DFT results

crystal  case  functional  remark  log10 A (s⁻¹), reaction from the adsorbed state, 250 °C  base-10 logarithm of the unimolecular rate constant from the adsorbed state in s⁻¹ at 250 °C
a-Si<sub>3</sub>N<sub>4</sub> slab terminated by NH<sub>2</sub> (4.3 nm⁻²) and NH (4.3 nm⁻²)  reaction N-[C2H6ClSi]* + Hf(NMe2)4 → N-Hf(NMe2)3* + [C2H6ClSi]NMe2 (Hf(NMe2)4 = tetrakis(dimethylamido)hafnium) at a full inhibitor layer of dichlorodimethylsilane (bound by SiMe2Cl2 + H* → SiC2H6Cl* + HCl; 2.6 per nm²), less one molecule per cell,, 1.16 nm² supercell, gas pressure 10 Pa  transition-state theory on r2SCAN+rVV10  not checked against measurements; a higher saddle may lie on the way; an unconfirmed saddle; its edge-sharing tetrahedra may be unusually reactive; one patch of a glass that a learned potential made; the slab has a lower form; with estimated vibrations  9.1  -19.0
amorphous SiO2 with 4.1 OH per nm²  reaction O-H* + Ru(chd)(CO)3 → O-Ru(CO)3(chd·H)* (Ru(chd)(CO)3 = tricarbonyl(1,3-cyclohexadiene)ruthenium) at a full inhibitor layer of acetic acid (bound by AcOH + OH* → C2H3O2* + H2O; 3.4 per nm²), 1.45 nm² cell, gas at 10 Pa  transition-state theory on r2SCAN+rVV10  not checked against measurements; one patch of a glass that a learned potential made; the slab has a lower form; with estimated vibrations  12.5  -16.9
clean (0001) facet of Ru  reaction Ta(NMe2)5 → Ta(NMe2)4* + NMe2* (Ta(NMe2)5 = pentakis(dimethylamido)tantalum) at a full inhibitor layer of (dimethylamino)trimethylsilane (bound by SiMe3(NMe2) → SiC5H14N* + ½ H2; 1.9 per nm²), 1.57 nm² supercell, gas pressure 10 Pa  transition-state theory on r2SCAN+rVV10  not checked against measurements; the inhibitors move aside, over an unknown barrier; with estimated vibrations  9.0  -14.1
Si<sub>0.5</sub>Ge<sub>0.5</sub>(100)-(2×1):H (1 H per dimer atom)  reaction Ge-H* + Ge2H6 → Ge-GeH3* + GeH4, 1.22 nm² supercell, gas pressure 10 Pa  transition-state theory on r2SCAN+rVV10  this method missed its lab check on sticking probabilities; one random arrangement of the alloy; with estimated vibrations  12.4  -8.8
bare TiN(100) slab  reaction Ru(PhEt)(Et-chd) → Ru(PhEt)* + Et-chd* (Ru(PhEt)(Et-chd) = (1-ethyl-1,4-cyclohexadiene)(ethylbenzene)ruthenium) at a full inhibitor layer of pyridine (bound by pyridine → C5H4N* + ½ H2; 4.5 per nm²), 1.78 nm² supercell, gas pressure 10 Pa  transition-state theory on r2SCAN+rVV10  not checked against measurements; a structure isn't fully relaxed; a surface atom is drawn up, over an unknown barrier; from a constrained structure, not a true saddle; its electronic state is in doubt; with estimated vibrations  13.9  -53.0
bare Mo(110)  reaction OctSH → C8H17S* + H* (by C-H scission; OctSH = 1-octanethiol), 1.54 nm² cell, gas at 10 Pa  transition-state theory on r2SCAN+rVV10  this method missed its lab check on sticking probabilities; with estimated vibrations  13.0  5.7
clean (111) facet of Cu  reaction RuO4 → RuO3* + O* at a full inhibitor layer of benzotriazole (bound by benzotriazole → C6H4N3* + ½ H2; 4.7 per nm²), 1.48 nm² supercell, gas pressure 10 Pa  transition-state theory on r2SCAN+rVV10  not checked against measurements; from a constrained structure, not a true saddle; the adsorbed precursor is ionized, so this holds only at about one per cell; the inhibitors move aside, over an unknown barrier; the rate leaves out the wait in a deeper state, so may be far too fast; the top may be a constrained point on the way into the layer; with estimated vibrations  12.1  -1.5
wurtzite CoO(0001) with 5.7 bridging OH per nm² (a model of cobalt's native oxide)  reaction O-H* + Ru(EtCp)2 → O-Ru(EtCp)* + EtCpH (Ru(EtCp)2 = bis(ethylcyclopentadienyl)ruthenium) at a full inhibitor layer of aniline (bound by aniline + OH* → C6H6N* + H2O; 3.6 per nm²), 1.40 nm² cell, gas at 10 Pa  transition-state theory on r2SCAN+rVV10  not checked against measurements; a higher saddle may lie on the way; an unconfirmed saddle; other bonds change too; with estimated vibrations  13.3  -16.8